| Formula | Symmetry | System | Method | Remark | Result |
|---|---|---|---|---|---|
| SnGeAs2 | I-42d, tetragonal | - | PET-OMAD-S (machine-learned potential) | doubtful: it relaxed to a cell whose proportions differ from the given one's by over 8% | lowest Γ-point phonon frequency excluding acoustic modes (imaginary reported as negative) 41.19 cm-1 |
| Ga2Pt3Sr | P6/mmm, hexagonal | - | r²SCAN | - | lowest Γ-point phonon frequency excluding acoustic modes (imaginary reported as negative) 51.72 cm-1 |
| Tl2MgBaCl6 | R-3, rhombohedral | - | HSE06 | - | lowest Γ-point phonon frequency excluding acoustic modes (imaginary reported as negative) 36.04 cm-1 |
| MoPtO4 | I41md | - | PBEsol | - | lowest Γ-point phonon frequency excluding acoustic modes (imaginary reported as negative) 109.2 cm-1 |
| Ga4Al2N4SbP | Cm | - | PBEsol | - | lowest Γ-point phonon frequency excluding acoustic modes (imaginary reported as negative) 87.31 cm-1 |
| Sn3IrLa | I4mm, tetragonal | - | PBEsol | - | lowest Γ-point phonon frequency excluding acoustic modes (imaginary reported as negative) 61.76 cm-1; 300 K lattice-scattering resistivity in the basal plane 35.69 μΩ cm; c-axis electron-phonon resistivity at 300 K 28.20 μΩ cm; electron-phonon coupling constant λ 0.292; 300 K electron mean free path 8.547 nm |
| AgLaTe | P4/nmm, tetragonal | - | HSE06 | - | lowest Γ-point phonon frequency excluding acoustic modes (imaginary reported as negative) 39.09 cm-1 |
| Sc3C2 | P-3m1, trigonal | at 15 GPa | HSE06 | - | lowest Γ-point phonon frequency excluding acoustic modes (imaginary reported as negative) 202.4 cm-1 |
| Rb2ZnF4 | I4/mmm | on the lattice of Rb2CdF4 | HSE06 | doubtful: two programs disagree under PBEsol | lowest Γ-point phonon frequency excluding acoustic modes (imaginary reported as negative) -55.62 cm-1 |
| CaSb2SnO6 | R3, rhombohedral | - | r²SCAN | doubtful | lowest Γ-point phonon frequency excluding acoustic modes (imaginary reported as negative) 35.97 cm-1; average high-frequency dielectric constant 3.765; zero-frequency electronic refractive index (directional average) 1.940; n_e − n_o -0.059 |
| Zn2AgNiSr | Cmcm, orthorhombic | - | PBEsol | - | lowest Γ-point phonon frequency excluding acoustic modes (imaginary reported as negative) 58.52 cm-1 |
| PtKRbC2 | P3m1, trigonal | - | PBEsol | - | lowest Γ-point phonon frequency excluding acoustic modes (imaginary reported as negative) 42.40 cm-1 |
| MnTe2 | P-3m1, trigonal | - | LDA | doubtful | lowest Γ-point phonon frequency excluding acoustic modes (imaginary reported as negative) 114.8 cm-1 |
| Al2BiLaO6 | R3, rhombohedral | - | PBEsol | - | lowest Γ-point phonon frequency excluding acoustic modes (imaginary reported as negative) 87.63 cm-1 |
| In5P4As | I-4, tetragonal | - | r²SCAN | - | lowest Γ-point phonon frequency excluding acoustic modes (imaginary reported as negative) 71.09 cm-1; Tr(κ_L)/3 at 300 K 42.95 W/mK; κ_L (⊥ c, 300 K) 43.45 W/mK; phonon thermal conductivity along the c-axis at 300 K 41.94 W/mK; isotropic average of the lattice thermal conductivity tensor at 300 K in the absence of isotopic disorder 43.15 W/mK |
| GeSe2 | R-3m, rhombohedral | cell parameters taken from PtSe2 | r²SCAN+rVV10 | - | lowest Γ-point phonon frequency excluding acoustic modes (imaginary reported as negative) 103.8 cm-1 |
| BeRb2Cs2AsP | R3m, rhombohedral | under biaxial strain of +2.25% in the (0001) plane, other dimensions fixed | r²SCAN | - | lowest Γ-point phonon frequency excluding acoustic modes (imaginary reported as negative) 29.85 cm-1 |
| AlIrMoW | Pmmm, orthorhombic | - | PET-OMat-S (machine-learned potential) | - | lowest Γ-point phonon frequency excluding acoustic modes (imaginary reported as negative) 49.58 cm-1 |
| Ru2HfSi2 | I4/mmm, tetragonal | - | HSE06 | - | lowest Γ-point phonon frequency excluding acoustic modes (imaginary reported as negative) 96.01 cm-1 |
| ZnCd2PbSe4 | Pm, monoclinic | under biaxial strain of +1.2% in the (001) plane | SevenNet-0 (machine-learned potential) | - | lowest Γ-point phonon frequency excluding acoustic modes (imaginary reported as negative) 21.08 cm-1 |
| HfTi3Zn2 | P-3m1 | - | PBEsol | - | lowest Γ-point phonon frequency excluding acoustic modes (imaginary reported as negative) 83.86 cm-1 |
| GeBi2Te4 | R-3m, rhombohedral | -1.5% uniaxial deformation along [0001] | LDA | - | lowest Γ-point phonon frequency excluding acoustic modes (imaginary reported as negative) 34.93 cm-1 |
| WMoSc2Mg2O8 | C2/m, monoclinic | uniaxially strained by +1.5% along [010], zero transverse strain | PBEsol | not the ground state | lowest Γ-point phonon frequency excluding acoustic modes (imaginary reported as negative) -353.3 cm-1 |
| AuPtNb2 | I4/mmm, tetragonal | - | HSE06 | - | lowest Γ-point phonon frequency excluding acoustic modes (imaginary reported as negative) 49.86 cm-1 |